DFT results

HSE06 hybrid DFT run on cubic potassium sodium iron fluoride (K2NaFeF6) in Fm-3m finished: calculated band gap = 5.14 eV
PBEsol+D3(BJ) run on orthorhombic B2NP in Amm2, under 1 GPa pressure finished: calculated smallest direct gap = 1.081 eV
DFT-LDA run on ZrTa6C7 in R-3m, at 16 GPa finished: density of states within about 0.4 eV of the Fermi level = 0.286 states/eV per atom
PBE+D3(BJ) run on monoclinic Re3WS3Se5 in Pm finished: volume = 18.8 Å³ per atom